tetragonal Y2Al intermetallic (I4/mcm, tetragonal) by TM (remark: doubtful: it includes the strain energy of another functional's geometry) → E_form -0.25 eV/atom
monoclinic Al3InP2Sb2 (Cm, monoclinic) by evGW@r2SCAN → calculated Eg 1.38 eV